Simulation summary

We ran rSCAN on a neutral W vacancy defect (VW) in WTaCN (No. 25) (32-atom supercell) and found that its electronic DOS in a window of about ±0.4 eV centered on the Fermi energy is 0.244 states/eV per atom.
We ran r²SCAN on Ge-site Si (SiGe) in orthorhombic PdGe (6.25% Si-doped) and found that its electronic DOS in a window of about ±0.4 eV centered on the Fermi energy is 0.269 states/eV per atom.
We ran PBE+D3(BJ) on Sn-site Ga (GaSn) in SnGeSe4 (No. 164) (substituted fraction x = 1/4) (remark: doubtful) and found that its electronic DOS in a window of about ±0.4 eV centered on the Fermi energy is 0.355 states/eV per atom.
When AlCo (No. 194) is calculated with GGA-PBEsol, the electronic DOS in a window of about ±0.4 eV centered on the Fermi energy is 0.896 states/eV per atom, the spin polarization near the Fermi level is -26.62 % and the largest local spin magnetic moment μ_spin is 0.577 Bohr magnetons.
We ran WC on fcc Pt and found that its electronic DOS in a window of about ±0.4 eV centered on the Fermi energy is 1.484 states/eV per atom.
When Ag-site Pd (PdAg) (6-fold site) in Zn5Ag5Sr2 (No. 183) (6.67% Pd-doped) is calculated with DFT-LDA (remark: doubtful), the electronic DOS in a window of about ±0.4 eV centered on the Fermi energy is 0.418 states/eV per atom.
We ran DFT-LDA on CSi3 (No. 11) and found that its electronic DOS in a window of about ±0.4 eV centered on the Fermi energy is 0.195 states/eV per atom and its max. Γ phonon freq. (computed cell) is 828.6 cm-1.
When CoMnS2 (No. 164) is calculated with GGA-PBE, the electronic DOS in a window of about ±0.4 eV centered on the Fermi energy is 0.626 states/eV per atom, the spin polarization near the Fermi level is 7.11 % and the largest local spin magnetic moment μ_spin is 2.448 Bohr magnetons.
We ran GGA-PBEsol on NiPtSi2 (No. 26) and found that its electronic DOS in a window of about ±0.4 eV centered on the Fermi energy is 0.293 states/eV per atom.
We ran GGA-PBE on a neutral H interstitial in ZrGa3 (C2/m) (32-atom cell) and found that its electronic DOS in a window of about ±0.4 eV centered on the Fermi energy is 0.244 states/eV per atom.
When BeTi (No. 74) is calculated with GGA-PBE, the electronic DOS in a window of about ±0.4 eV centered on the Fermi energy is 0.763 states/eV per atom, the orientationally averaged unscreened plasma frequency is 3.786 eV, the ⟨ρλ⟩ (orientational average) is 11.29 10⁻¹⁶ Ω m² and the mixing energy relative to Be and Ti in the P63/mmc structure is -73.46 meV/atom.
We ran r²SCAN on W2TiB6 (No. 166) and found that its electronic DOS in a window of about ±0.4 eV centered on the Fermi energy is 0.366 states/eV per atom.
We ran rev-vdW-DF2 on Nb3CN2 (No. 187) and found that its electronic DOS in a window of about ±0.4 eV centered on the Fermi energy is 0.406 states/eV per atom.
We ran GGA-PBEsol on a neutral native Co interstitial (Co_i) in NiCo3Si8 (No. 65) (24-atom supercell) and found that its electronic DOS in a window of about ±0.4 eV centered on the Fermi energy is 0.278 states/eV per atom.
We ran r2SCAN+D3(BJ) on a neutral Nb vacancy defect (VNb) (site 2 of 3) in WNb3Hf2N6 (No. 156) (48-atom supercell) and found that its electronic DOS in a window of about ±0.4 eV centered on the Fermi energy is 0.343 states/eV per atom.
When Zr-site W (WZr) in Co7Zr4Si6 (No. 229) (substituted fraction x = 1/8) is calculated with GGA-PBEsol, the electronic DOS in a window of about ±0.4 eV centered on the Fermi energy is 0.565 states/eV per atom, the spin polarization near the Fermi level is 2.20 %, the net spin magnetic moment per cell is 0.815 Bohr magnetons and the largest local spin magnetic moment μ_spin is 0.194 Bohr magnetons.